DFT results

At the DFT-PBE level, the (010) surface of CoPd2Ni3 (Amm2) (3.7 Å film) shows a surface energy of 1.83 J/m².

According to r²SCAN+D3(BJ)+SOC, Ga incorporated on the Re sublattice in HgReO3 (Pm-3m) (substitution level 1/8) has a density of states within about 0.4 eV of the Fermi level of 0.468 states/eV per atom.

At the DFT-r2SCAN level, a neutral Si vacancy (site 3 of 5) in W4GeSi7 (Amm2) (24-atom cell, from the pure elements) shows a defect formation energy of 2.32 eV.

According to DFT-PBE, a thin (010)-oriented layer of Ba2AlSb (approximately 10 Å thick, indexed in the ordered unit cell, with Bi on the outermost Sb sites) has a mean distance to the nearest neighbour of 3.171 Å, a height between the outermost atoms of 7.988 Å and a distance from a replaced site to the nearest atom of the rest of the film of 2.844 Å.